Calculated properties

| crystal | case | functional | remark | result |
|---|---|---|---|---|
| the reaction AlHCl* → AlH* + Cl* on Al/Cu-terminated η2-CuAl(001) (axes b < c < a) | - | RPBE//rev-vdW-DF2 | the saddle has no imaginary mode on a rigid slab | activation barrier from the adsorbed reactant 0.51 eV |
| NH2NH adsorbed at Ir(111) with 2.5 nm⁻² of pre-adsorbed Me-amd | 1.61 nm² cell, Me-amd: N,N'-dimethylacetamidinate | rev-vdW-DF2 | this method missed its lab check on clean surfaces; the clean surface's cell may differ in width | change in adsorption energy from the clean surface (positive if weaker) 0.56 eV |
| β-Si3N4(0001) with 6.0 NH2/nm² and 6.0 NH/nm² | band of the free N-H stretch of hydrogen-bonded NH2 bonded to Hf and Si (the higher in wavenumber of 2 such; one mode per cell) at the reacting site before the step N-H* + N-Hf(NH2)3* → (N)2Hf(NH2)2* + NH3 (earlier: HfCl4 binds at N-H and loses Cl as HCl, then NH3 replaces the grafted group's Cl with NH2, releasing HCl (three times)), 1.5 nm² cell | r2SCAN+rVV10 | such values missed their lab check in r2SCAN+rVV10 | harmonic wavenumber 3558 cm-1; harmonic wavenumber with D in place of H 2613 cm-1 |
| oxygen vacancy (V_O) in amorphous indium silicon oxide with In:Si = 5:1 | mean over sites, Fermi level at the conduction band minimum, against ½O2 | HSE06 (relaxed in HSE06) | a learned potential made the glass; not checked against measurements | formation energy (charge +2) 2.77 eV |